First-principles data

We ran LAK on r2SCAN geometries on an O atom (neighbours Ga at 1.82 Å (which has 3 O), Zn at 1.96 Å (4 O), In at 2.19 Å (5 O); 1.95 Å from the defect) at an O vacancy (charge +1; the missing O was bonded to 3 Ga; nearest metals Ga at 1.9 Å, Ga at 1.9 Å, Ga at 2.2 Å, Ga at 2.9 Å and Zn at 3.4 Å) in amorphous InGaZnO4 (cooled at 3 K/ps) (remark: not checked against measurements; a learned potential made the glass; this form is never the stable one in HSE06) and found that its one-third of the trace of the ¹⁷O hyperfine tensor is -33.4 MHz, its smallest-magnitude principal value of the ¹⁷O hyperfine tensor is -20.3 MHz, its intermediate-magnitude ¹⁷O A-tensor principal component is -21.0 MHz and its principal ¹⁷O hyperfine coupling constant of largest magnitude is -58.8 MHz.